Simulation summary

compound	symmetry	system	method	remark	result
MgAg2Al2	C2/m, no. 12	(001) in-plane biaxial strain of +3.6%	PET-MAD-S 1.6 (machine-learned potential)	-	E_strained − E_unstrained 18.32 meV/atom; mean biaxial stress (tension positive) 4.598 GPa
NiPdP	P-62m, no. 189	-	r2SCAN+rVV10	-	electronic density of states near the Fermi level (within about 0.2 eV) 0.624 states/eV per atom
NaHg2AlS4	I-42m, no. 121	-	SOGGA11-X	-	computed Eg (direct) 3.789 eV
Ca3Al4Cd2	P-62m	-	PBEsol	-	room-temperature resistivity 28 μΩ cm
Tl2SiCl6	Fm-3m, no. 225	-	LDA	-	elastic modulus C44 18.21 GPa; Voigt-Reuss-Hill Poisson ratio ν_VRH 0.286; speed of sound (longitudinal, polycrystalline) 2.936 km s⁻¹; polycrystalline shear wave velocity 1.608 km s⁻¹; Debye temperature from elastic wave velocities 188.8 K
Sn4S5	I4/m, no. 87	(110) in-plane biaxial strain of +1.2%	r2SCAN+D3(BJ)	-	electronic density of states near the Fermi level (within about 0.2 eV) 0.393 states/eV per atom; E_strained − E_unstrained 2.048 meV/atom; mean biaxial stress (tension positive) 1.103 GPa
SnZrICl5	P1	-	PBEsol	-	mean clamped-ion dielectric constant 5.030; directionally averaged long-wavelength refractive index 2.243
Ta2NbMoP4	Pmm2, no. 25	-	r²SCAN	-	volume per atom 15 Å3/atom
NiAs-type MgS	-	-	HSE06	-	computed band-gap energy 4.4 eV
Ta2AgCl12	P-1, no. 2	-	rVV10	doubtful: the average over energy may be far from the value at the Fermi level itself, and can even change the other way	electronic density of states near the Fermi level (within about 0.4 eV) 0.260 states/eV per atom
Ca2PdInN	P4/mmm, no. 123	-	PET-OMat-S (machine-learned potential)	-	Hill-averaged shear modulus GH 33.14 GPa; VRH Young's modulus 85.06 GPa; elastic modulus C11 116.6 GPa; elastic modulus C12 13.48 GPa; elastic modulus C13 54.35 GPa; elastic modulus C33 128.2 GPa
Sc3SiC	Pm-3m	-	mBEEF	-	volume per atom 17 Å3/atom